Formula	Space group	System	Method	Remark	Result	experiment
BaIn3Zn(100) surface	I4mm, tetragonal	t_film = 7.1 Å	PBEsol+D3(BJ)	doubtful	density of states within about 0.2 eV of the Fermi energy 0.714 states/eV per atom	-
C2MoV	P-3m1, trigonal	-	LDA	-	lowest Γ-point phonon frequency excluding acoustic modes (imaginary reported as negative) 202.8 cm⁻¹	-
LaMgZn	P-62m, hexagonal	-	MACE-MPA-0 (machine-learned potential)	without LO-TO splitting	highest phonon wavenumber at q = 0 (without LO–TO splitting) 226 cm⁻¹	-
Ba2HfS2Se2(100) surface	I4/mmm, tetragonal	t_film = 7.4 Å	PBEsol	-	ionisation energy 4.3 eV	-
AgCuW	-	(100) slab, thickness t ≈ 11 Å	PBEsol	-	density of states within about 0.2 eV of the Fermi energy 0.620 states/eV per atom	-
Pb3Se4Sn(010) surface	C2/m, monoclinic	t_film = 4.3 Å	HSE06	-	ionisation energy 5.0 eV	-
Hf4In2N7Sc	C2/m, monoclinic	substitutional Al impurity at the In site, 1 out of 4	r2SCAN+SOC	doubtful: it includes the strain energy of another functional's geometry	energy of substitution -2.4 eV	-
CaCoP2Rh	I-4m2, tetragonal	neutral antisite Rh on the Co sublattice, 25-atom host supercell	HSE06	-	density of states within about 0.4 eV of the Fermi energy 0.307 states/eV per atom; near-EF spin polarization 19.18 %; total magnetic moment per cell 6.035 μ_B; maximum spin magnetic moment on a single atom 1.543 μ_B	-
Ti3Pd5	P4/mmm	Hf substituting for Pd (next to 9 Pd and 5 Ti), 1 in 20	r2SCAN	-	unit-cell edge length a 3.277 Å; unit-cell parameter c 11.63 Å; average nearest-neighbor distance at the 14-coordinate dopant site 2.976 Å; lattice volume change on a per-atom basis 1.674 %	-
InFeF3	Pm-3m	-	HSE06	-	maximum spin magnetic moment on a single atom 3.637 μ_B	-
Si2GeSn	Ama2	(100) surface, 12.1 Å film, hydrogen-capped	TPSS	-	computed lowest direct band-gap energy E_dir 0.724 eV	-
ordered Mg0.5Cd0.5O(010) surface	Pmmn, orthorhombic	t_film = 9.0 Å	r2SCAN+rVV10	-	electron affinity χ 3.3 eV	-
SrLaCoH6	F-43m	(110) surface, 7.7 Å film	LDA	doubtful	magnetic moment 0.1 μ_B/atom	-
In3Mg2Pd4(11-20) surface	P-3m1, trigonal	t_film = 6.8 Å	vdW-DF2	doubtful: it includes the strain energy of another functional's geometry	E_surf 0.4 J/m²	-
BaSr2CaS4	Cmmm	-	PBEsol	-	enthalpy of formation -2.2 eV per atom	-
MnFe2Co3	P4/mmm	(101) surface, 10.7 Å film	HSE06	doubtful	near-EF spin polarization 33.82 %	-
Ni3Ti-type Pt3Ti	-	substitutional Cd impurity at the Pt site (site 2 of 2), with 8.33% cadmium	PBEsol	-	density of states within about 0.4 eV of the Fermi energy 0.675 states/eV per atom	-
BiCaFe2O6	R3, rhombohedral	substitutional Mn impurity at the Fe site (site 2 of 2), with 12.5% manganese	r2SCAN+rVV10	-	density of states within about 0.4 eV of the Fermi energy 0.140 states/eV per atom; near-EF spin polarization 44.01 %; total magnetic moment per cell 35 μ_B; maximum spin magnetic moment on a single atom 3.753 μ_B	-
Mo8Ti	I4/mmm, tetragonal	neutral H in an interstitial position, 27-atom supercell, Ti-rich conditions	rev-vdW-DF2	doubtful: it includes the strain energy of another functional's geometry	E_form 0.0 eV	-
cobalt phosphosulfide (CoPS)	Pca21, orthorhombic	substitutional Pt impurity at the Co site, 1 out of 8	r2SCAN+rVV10	-	computed widest DOS gap near the Fermi level EF 1.411 eV; computed electronic gap between occupied and empty levels 0.000 eV	undoped CoPS (pyrite-type derivative, tetragonal): band gap = 0.4 eV (298 K)
InRh3(100) surface	Pmmn, orthorhombic	t_film = 4.5 Å	PBEsol	-	computed band gap Eg 0.0 eV	-
filled skutterudite As12LaRu4	-	substitutional Sn impurity at the As site, 1 out of 24	PET-OMAD-S (machine-learned potential)	-	energy of substitution 0.9 eV	-
Al3Nb12Sn	Pmmm, orthorhombic	neutral antisite Nb on the Al sublattice (site 2 of 2), 32-atom host supercell	HSEsol	-	density of states within about 0.4 eV of the Fermi energy 0.818 states/eV per atom	-
CV2	P-3m1, trigonal	substitutional Bi impurity at the vanadium site, with 16.7% bismuth	WC	-	density of states within about 0.4 eV of the Fermi energy 0.605 states/eV per atom	-